Q: What does HSE06 give for Ca3GaO in Pm-3m (+0.8% biaxial strain in the (001) plane) (remark: doubtful: the k-mesh, or the interpolation on it, may be too coarse)?
A: The V/N is 22.3 Å³/atom.

Task: estimate the SOGGA result for trigonal Mg₂LaAs₂ in P-3m1 (remark: without LO-TO splitting).
Answer: maximum zone-center phonon frequency (no LO-TO splitting) 278 1/cm

Q: What does PBEsol give for orthorhombic Ca₂IrCuN₂ in Pmmm?
A: The min. optical phonon freq. at Γ (imag. as negative) is 74.74 1/cm.

Q: What does PBEsol give for hexagonal CoPd₅ in P-62m?
A: The near-Fermi-level density of states (DOS, window half-width ≈ 0.2 eV) is 1.373 states/eV per atom, the near-EF spin polarization is -71.65 %, the GH is 59.06 GPa, the modulus of elasticity (Hill average) is 161.6 GPa, the stiffness matrix element C11 is 303.6 GPa and the stiffness matrix element C12 is 162.6 GPa.

Task: estimate the r2SCAN result for cubic MgZrIrCo in F-43m (under biaxial strain of +3% in the (110) plane, other dimensions fixed).
Answer: near-Fermi-level density of states (DOS, window half-width ≈ 0.2 eV) 0.300 states/eV per atom, average band velocity magnitude at EF 3.143 10⁵ m/s, strain energy 31.51 meV/atom and ⟨σ∥⟩ (tension positive) 10.02 GPa

Task: estimate the PBEsol result for tetragonal Ca₄PbTeSe₄ in I4/m.
Answer: min. optical phonon freq. at Γ (imag. as negative) 48.79 1/cm, ε∞ (isotropic average) 8.361, directionally averaged long-wavelength refractive index 2.892 and refractive index difference ne − no 0.660

Q: What does vdW-DF3-opt2 give for monoclinic Hg₃ZnSeTe₃ in Cm (remark: doubtful: it includes the strain energy of another functional's geometry)?
A: The heat of formation is -0.15 eV per atom.

Q: What does LDA give for ZrPt2S5Se in Cm (remark: doubtful: the gap is so narrow that the bands may be crossed or inverted)?
A: The calculated VBM–CBM gap is 0.06 eV.

Task: estimate the PET-OMAD-S (machine-learned potential) result for Ga4Al3As7 in R3m.
Answer: min. optical phonon freq. at Γ (imag. as negative) 33.95 1/cm, direction-averaged lattice contribution to the thermal conductivity at 300 K 24.86 W m-1 K-1, 300 K lattice thermal conductivity (LTC) transverse to the c axis 27.75 W m-1 K-1, c-axis κ_lat at 300 K 19.08 W m-1 K-1 and direction-averaged lattice contribution to the thermal conductivity at 300 K with every element isotopically pure 25.10 W m-1 K-1

Task: estimate the HSE06 result for Ga2O3 in Ia-3 (at 6 GPa).
Answer: calculated direct band gap 4.695 eV
Experimentally, Ga2O3 (β, C2/m) at ambient pressure has a smallest direct gap of 4.9 eV (ARPES).

Task: estimate the PBEsol result for Zn2GaAl3O8 in R-3m (+1.2% biaxial strain in the (0001) plane).
Answer: strain energy 3.468 meV/atom and ⟨σ∥⟩ (tension positive) 4.706 GPa

Task: estimate the PBEsol result for orthorhombic Y₂PtSi in Amm2.
Answer: bulk resistivity at room temperature 55.0 uOhm cm

Q: What does r2SCAN give for hexagonal YSH in P6₃/mmc (at the lattice parameters of YSeH)?
A: The mean nearest-neighbour distance is 2.467 Å and the average nearest-neighbor distance at the 12-coordinate S site is 2.961 Å.

Q: What does r2SCAN give for orthorhombic In₃Ga₂AlAs₆ in C222?
A: The calculated VBM–CBM gap is 0.60 eV.

Task: estimate the PET-OMat-S (machine-learned potential) result for tetragonal HfPd₂Au in I4/mmm.
Answer: V/N 16.8 Å³/atom

Q: What does PET-OMat-S (machine-learned potential) give for monoclinic ZrTiV₂N₂ in Pm?
A: The min. optical phonon freq. at Γ (imag. as negative) is 134.6 1/cm.

Q: What does AM05 give for tetragonal Mo₂Al₃ in P4/m?
A: The calculated VBM–CBM gap is 0.00 eV.

Q: What does HSE06 give for monoclinic Mg₂OsRuO₈ in P2?
A: The total magnetic moment per atom is 0.17 μB per atom.

Task: estimate the LDA result for cubic PdGa₂ in Fm-3m.
Answer: V/N 16.6 Å³/atom

Q: What does SevenNet-0 (machine-learned potential) give for cubic TiRu₃B in Pm-3m (remark: without LO-TO splitting)?
A: The maximum zone-center phonon frequency (no LO-TO splitting) is 516 1/cm.

Q: What does PBEsol give for cubic Ba₂CrSbO₆ in Fm-3m (+1.5% (111) biaxial strain) (remark: without LO-TO splitting)?
A: The maximum zone-center phonon frequency (no LO-TO splitting) is 695 1/cm.

Task: estimate the r2SCAN result for tetragonal MgLuNO in P4/mmm.
Answer: Debye temperature from elastic wave velocities 589.6 K

Task: estimate the r2SCAN+SOC result for orthorhombic Ta₃Mo₅ in Amm2.
Answer: calculated VBM–CBM gap 0.00 eV

Q: What does HSE06 give for monoclinic Y₂Cu₂Te₃S in Cm?
A: The heat of formation is -1.20 eV per atom.